Within PBEsol+SOC, cubic rhenium trioxide (#221) (+1.5% uniaxial strain along [111]) is found to have a density of states within about 0.2 eV of the Fermi level of 0.220 states/eV per atom and a mean Fermi velocity of 8.387 10⁵ m/s.
Within LAK, L12 TaCo3 (Pm-3m) (+1.6% biaxial strain in the (111) plane) is found to have a density of states within about 0.2 eV of the Fermi level of 0.652 states/eV per atom, a mean Fermi velocity of 2.801 10⁵ m/s, an energy relative to the unstrained cell of 10.29 meV/atom and a mean in-plane stress, positive in tension of 8.222 GPa.
Within LDA, BaAuSi3 (#107) is found to have a density of states within about 0.2 eV of the Fermi level of 0.239 states/eV per atom.
SrMgSn2Al (#119) was studied in PBEsol+D3(BJ), where its density of states within about 0.2 eV of the Fermi level equals 0.319 states/eV per atom.
Measurements on unstrained TiN (Fm-3m) find a plasma energy of 7 eV. Within r2SCAN, rock-salt TiN (Fm-3m) (+1.2% shear strain between [001] and [110]) is found to have a density of states within about 0.2 eV of the Fermi level of 0.406 states/eV per atom, a mean Fermi velocity of 7.279 10⁵ m/s, a Drude plasma energy (mean over directions) of 7.851 eV, a resistivity times mean free path, ρλ (mean over directions) of 6.012 10⁻¹⁶ Ω m², an energy relative to the unstrained cell of 0.793 meV/atom and a shear stress of 2.182 GPa.
Within rMS-RPBEl, MoGeO2 (#166) (-2% uniaxial strain along [11-20]) (remark: doubtful) is found to have a density of states within about 0.2 eV of the Fermi level of 0.332 states/eV per atom.
Within HSE06, W2NbRu2Cu (#99) (on the lattice of Ta2NbRu2Cu) is found to have a density of states within about 0.2 eV of the Fermi level of 0.611 states/eV per atom.
ZrNiSb (#186) was studied in r2SCAN, where its density of states within about 0.2 eV of the Fermi level equals 0.435 states/eV per atom, its Drude plasma energy (mean over directions) equals 2.830 eV, its Drude plasma energy (in the basal plane) equals 1.800 eV, its Drude plasma energy (along c) equals 4.188 eV, its resistivity times mean free path, ρλ (mean over directions) equals 24.39 10⁻¹⁶ Ω m² and its resistivity times mean free path, ρλ (in the basal plane) equals 59.21 10⁻¹⁶ Ω m².
T′-phase lanthanum cuprate was studied in r²SCAN+SOC, where its density of states within about 0.2 eV of the Fermi level equals 0.109 states/eV per atom.
Ta3Mo (#129) was studied in r²SCAN+SOC, where its density of states within about 0.2 eV of the Fermi level equals 1.098 states/eV per atom.
Within HISS, LaPtIn3 (I4mm) (-2% biaxial strain in the (001) plane) is found to have a density of states within about 0.2 eV of the Fermi level of 0.389 states/eV per atom, an energy relative to the unstrained cell of 2.333 meV/atom and a mean in-plane stress, positive in tension of -0.557 GPa.
Ni4AgSb (C2/m) was studied in HSE06, where its density of states within about 0.2 eV of the Fermi level equals 0.461 states/eV per atom.
Within PBEsol, Al5Si (#189) is found to have a density of states within about 0.2 eV of the Fermi level of 0.458 states/eV per atom, a Drude plasma energy (mean over directions) of 11.62 eV, a Drude plasma energy (in the basal plane) of 11.54 eV, a resistivity times mean free path, ρλ (mean over directions) of 5.282 10⁻¹⁶ Ω m² and a resistivity times mean free path, ρλ (in the basal plane) of 5.370 10⁻¹⁶ Ω m².
Within r²SCAN+rVV10, VOsPt2 (#123) is found to have a density of states within about 0.2 eV of the Fermi level of 0.661 states/eV per atom, a mean Fermi velocity of 4.827 10⁵ m/s, a spin polarisation near the Fermi level of 33.62 % and a largest spin moment on one atom of 1.033 μB.
Within BEEF-vdW, Sc3MoSn2N2 (#156) is found to have a density of states within about 0.2 eV of the Fermi level of 0.369 states/eV per atom.
Within r2SCAN, VWGe4 (#12) is found to have a density of states within about 0.2 eV of the Fermi level of 0.358 states/eV per atom.
AuCu3 (#194) was studied in r2SCAN, where its density of states within about 0.2 eV of the Fermi level equals 0.314 states/eV per atom.
NiSiP2 (P-4m2) was studied in r²SCAN-L, where its density of states within about 0.2 eV of the Fermi level equals 0.411 states/eV per atom and its mean Fermi velocity equals 4.863 10⁵ m/s.
Ti4ZrRh (#123) (on the lattice of Hf4ZrRh) was studied in r2SCAN, where its density of states within about 0.2 eV of the Fermi level equals 1.141 states/eV per atom, its Drude plasma energy (mean over directions) equals 2.878 eV, its Drude plasma energy (in the basal plane) equals 3.337 eV, its Drude plasma energy (along c) equals 1.602 eV, its resistivity times mean free path, ρλ (mean over directions) equals 16.81 10⁻¹⁶ Ω m² and its resistivity times mean free path, ρλ (in the basal plane) equals 12.50 10⁻¹⁶ Ω m².
Within vdW-DF3-opt2, Sr3AlO (Pm-3m) (on the lattice of Sr3InO) is found to have a density of states within about 0.2 eV of the Fermi level of 1.012 states/eV per atom.
Within TM, TiTaAgC (R3m) is found to have a density of states within about 0.2 eV of the Fermi level of 0.463 states/eV per atom and a mean Fermi velocity of 2.038 10⁵ m/s.
Ge3C (#160) was studied in rMS-RPBEl, where its density of states within about 0.2 eV of the Fermi level equals 0.119 states/eV per atom.
Nb2Pd3 (#71) (+3% uniaxial strain along [010]) was studied in r²SCAN+SOC, where its density of states within about 0.2 eV of the Fermi level equals 0.703 states/eV per atom, its energy relative to the unstrained cell equals 7.067 meV/atom and its uniaxial stress, positive in tension equals 4.831 GPa.
Within r2SCAN, WC-type ruthenium monoboride (+3.6% biaxial strain in the (11-20) plane, other dimensions held) is found to have a density of states within about 0.2 eV of the Fermi level of 0.286 states/eV per atom, a mean Fermi velocity of 6.440 10⁵ m/s, an energy relative to the unstrained cell of 61.51 meV/atom and a mean in-plane stress, positive in tension of 24.97 GPa.
1T-platinum diselenide (+1.5% shear strain between [11-20] and [0001]) was studied in optB88-vdW, where its density of states within about 0.2 eV of the Fermi level equals 0.193 states/eV per atom, its mean Fermi velocity equals 3.502 10⁵ m/s, its energy relative to the unstrained cell equals 0.337 meV/atom and its shear stress equals 0.318 GPa.
Y2SbO2 (#139) was studied in OFR2, where its density of states within about 0.2 eV of the Fermi level equals 0.134 states/eV per atom.
SrMgCu2Zn2 (P-3m1) was studied in PBEsol, where its density of states within about 0.2 eV of the Fermi level equals 0.442 states/eV per atom.
Within r2SCAN, CuNi4AlP (P4/mmm) is found to have a density of states within about 0.2 eV of the Fermi level of 0.473 states/eV per atom.
YScAl4 (F-43m) was studied in PBEsol, where its density of states within about 0.2 eV of the Fermi level equals 0.643 states/eV per atom, its shear modulus (Hill average) equals 64.60 GPa, its Young's modulus (Hill average) equals 155.7 GPa, its elastic constant C11 equals 185.4 GPa, its elastic constant C12 equals 39.31 GPa and its elastic constant C44 equals 59.49 GPa.
Within PBEsol, W2Rh (Fd-3m) is found to have a density of states within about 0.2 eV of the Fermi level of 0.706 states/eV per atom, a shear modulus (Hill average) of 82.69 GPa, a Young's modulus (Hill average) of 224.7 GPa, an elastic constant C11 of 370.8 GPa, an elastic constant C12 of 211.3 GPa and an elastic constant C44 of 84.73 GPa.
HgSbP (#8) (-1.6% uniaxial strain along [010]) was studied in r2SCAN, where its density of states within about 0.2 eV of the Fermi level equals 0.049 states/eV per atom.
D019 MoIr3 (+1.2% biaxial strain in the (11-20) plane) was studied in LDA, where its density of states within about 0.2 eV of the Fermi level equals 0.619 states/eV per atom.